Task: estimate the r²SCAN+U+rVV10 shifted to the HSE06 gap result for K2FeSnCl6 (space group P-1).
Answer: index of refraction at 39° to the a-axis for a wavelength of 589 nm 1.93, n(589 nm) at 25° from the b axis 1.95 and refractive index n for 589 nm light polarised at 55° to the c axis 1.96

Task: estimate the DFT (r2SCAN) result for Y2PtN2 (space group I4/mmm).
Answer: perceptual lightness L* 69, a* (CIELAB colour) 4, CIELAB b* 23 and C*ab 23

Q: What does DFT (r2SCAN) give for Al3Pt4TiY2 (space group P-4m2)?
A: The magnitude of ms(Ti) with SOC is 0.43 μ_B.

Q: What does hybrid DFT (HSE06) give for Sr2SmSbO6 (space group P21/c) (remark: 4f levels left out)?
A: The calculated band-gap energy is 5.63 eV.

Q: What does r²SCAN+rVV10 give for C14H15ClO2S (space group P-1)?
A: The atomic volume is 9.3 Å^3/atom.

Q: What does DFT (r2SCAN) give for BeGe2N4Zn (space group I-4)?
A: The effective mass of electrons in the (001) plane is 0.27 m_e and the me* along c is 0.28 m_e.

Task: estimate the DFT (r2SCAN) result for Ca3Ga2 (space group C2/c).
Answer: imaginary part of the interband dielectric function at 3 eV 5.4 and imaginary part of the interband dielectric function at 5 eV 5.5

Task: estimate the DFT (r2SCAN) result for Ce3Tl5 (space group Cmcm).
Answer: density of states at the Fermi energy including spin-orbit interaction 0.72 per eV per atom

Task: estimate the DFT (r2SCAN) result for AgMgSe2 (space group P4/mmm).
Answer: EFG Vzz (Ag) 0.52 ×10²¹ V/m², η of the EFG at Ag 0.00 and EFG Vzz (Mg) -0.04 ×10²¹ V/m²

Task: estimate the r²SCAN+U+rVV10 shifted to the HSE06 gap result for Cl4FeTl2 (space group P21).
Answer: long-wavelength limit of the optical refractive index n∞ 1.96, high-frequency dielectric constant 3.83, refractive index at 589 nm 2.01, double refraction at long wavelengths 0.067, birefringence at 589 nm 0.075 and Abbe number (νd) 23

Task: estimate the DFT (r2SCAN) result for Gd2LuSbO7 (space group Imma).
Answer: nearest-neighbour Sb–O distance 1.97 Å, nearest-neighbour Lu–O distance 2.18 Å and nearest-neighbour Gd–O distance 2.24 Å

Q: What does DFT (r2SCAN) give for CTiV2 (space group Cmcm)?
A: The avg. Im ε_inter for λ from 800 to 2500 nm is 34.

Q: What does DFT (r2SCAN) give for HfScZn4 (space group Pmmm)?
A: The density of states at the Fermi energy including spin-orbit interaction is 0.62 per eV per atom and the cohesive energy Ec including the spin-orbit interaction is 2.99 eV/atom.

Q: What does DFT (r2SCAN) give for InPd6V (space group P4/mmm)?
A: The mean atoms-in-molecules (AIM) basin volume for V is 10.1 Å³, the mean atoms-in-molecules (AIM) basin volume for Pd is 16.2 Å³ and the mean atoms-in-molecules (AIM) basin volume for In is 14.6 Å³.

Task: estimate the DFT (r2SCAN) result for Cu7Pd5 (space group C2/m).
Answer: ε1 at 633 nm -9.8 and optical dielectric constant (imaginary part, 633 nm) 17

Q: What does DFT (r2SCAN) give for As2InPd7Sb2 (space group I4/mmm)?
A: The optical absorption per unit volume of a small spherical particle in water between 400 and 700 nm is 17 μm²/μm³ and the optical absorption per unit volume of a small spherical particle in water between 700 and 1350 nm is 3.0 μm²/μm³.

Q: What does DFT (r2SCAN) give for Cu2InZr2 (space group P4/mbm)?
A: The intraband plasma frequency is 2.49 eV, the Fermi velocity vF (rms) is 2.67 ×10⁵ m/s, the ρ·λ is 23.3 ×10⁻¹⁶ Ω m², the lowest Drude plasma frequency is 1.97 eV, the largest intraband plasma frequency is 3.28 eV and the ρ0λ along the best axis is 13.2 ×10⁻¹⁶ Ω m².

Q: What does DFT (r2SCAN) give for CoAu3Sn6 (space group P21/c)?
A: The density of states at the Fermi energy including spin-orbit interaction is 0.41 per eV per atom.

Task: estimate the r²SCAN+U+rVV10 result for Br6MoNa2 (space group R-3).
Answer: Curie temperature TC 18 K, TMF 23 K, Curie-Weiss temperature θCW 23 K, magnon energy bandwidth 9.2 meV, spin wave stiffness D 48 meV Å² and exchange stiffness 0.15 pJ/m

Q: What does DFT (r2SCAN) give for O8Os2Rb3Tl (space group P-3m1)?
A: The atomic volume is 20.2 Å^3/atom.

Q: What does DFT (r2SCAN) give for AgF5Tl (space group Immm)?
A: The E(VB) − E(VB−1) in the spin channel of the valence-band maximum is 0.13 eV.

Q: What does DFT (r2SCAN) give for H8IrO8Sr2 (space group P21/c)?
A: The me* along a is 4.7 m_e and the me* (⊥ ab) is 39 m_e.

Task: estimate the hybrid DFT (HSE06) result for Li2PbNpCl8 (space group P-1).
Answer: calculated lowest direct bandgap 2.93 eV

Q: What does DFT (r2SCAN) give for bixbyite lanthanum sesquioxide?
A: The bandgap pressure coefficient αP is 3.2 meV/GPa, the calculated dE_g/d ln V is -0.38 eV, the calculated direct-gap volume deformation potential aV is -1.05 eV and the K is 119 GPa.
Experiment gives La2O3 (A-type hexagonal, P-3m1) a bulk modulus of 113 GPa.

Task: estimate the DFT (r2SCAN) result for Ba2In4Pt3Rh (space group P-4m2).
Answer: Ba 5d contribution to N(EF) in states per eV per Ba atom 0.47, Rh 4d contribution to N(EF) in states per eV per Rh atom 0.64, Pt 5d contribution to N(EF) in states per eV per Pt atom 0.27, In 5s contribution to N(EF) in states per eV per In atom 0.085 and In 5p contribution to N(EF) in states per eV per In atom 0.52

Task: estimate the r²SCAN+rVV10 result for Bi2Te3 (space group C2/m).
Answer: conduction-band effective mass 0.17 m_e
When Bi2Te3 (tetradymite, R-3m) is measured, the electron mass is 0.58 m_e (density-of-states).

Task: estimate the DFT (r2SCAN) result for Cu2RuSc (space group P4/mmm).
Answer: nearest-neighbour Cu–Cu distance 2.65 Å and nearest-neighbour Sc–Ru distance 2.65 Å

Task: estimate the DFT (r2SCAN) result for Sr5Ge2N6 (space group C2/c).
Answer: EFG Vzz (Ge) 8.11 ×10²¹ V/m², η of the EFG at Ge 0.80, magnitude of the Ge quadrupole coupling constant 38.4 MHz and highest ν_NQR(Ge) 6.06 MHz

Q: What does DFT (r2SCAN) give for Ir2TaW (space group Pmmm)?
A: The optical absorption per unit volume of a small spherical particle in water between 400 and 700 nm is 8.6 μm²/μm³ and the optical absorption per unit volume of a small spherical particle in water between 700 and 1350 nm is 6.7 μm²/μm³.

Task: estimate the DFT (r2SCAN) result for BiO5Sr2Zn (space group Cmc21).
Answer: perceptual lightness L* 45, a* (CIELAB colour) 0.00, CIELAB b* -4 and C*ab 4

Q: What does DFT (r2SCAN) give for Rb2Ni3Se4 (space group Fddd)?
A: The atomic volume is 25.0 Å^3/atom.

Q: What does r²SCAN+U+rVV10 give for K2InVBr6 (space group P-1)?
A: The atomic volume is 32.1 Å^3/atom.